formula	case	method	remark	min. O-Hf bond distance [Å]	longest O-Hf bond distance [Å]	interatomic distance of the O-Hf bond (substrate to adsorbate) [Å]
hydroxylated monoclinic HfO2(001), with 7.6 bridging OH per nm²	surface O atom (bonded to 2 Hf, and to Hf of the adsorbate; 0.2 Å below the adsorbate-free surface's top heavy atom) beside the adsorbed product of the step O-Hf(NEtMe)3* + H2O → O-Hf(NEtMe)2(OH)* + HNEtMe (earlier: Hf(NEtMe)4 binds at O-H and loses NEtMe as HNEtMe), coverage 0.95 per nm²	r2SCAN+rVV10	the product may have lower forms	2.02	2.10	2.21